Computed values

B1WC run on Te2AsPSe [No. 12] finished: theoretical E_gap = 0.79 eV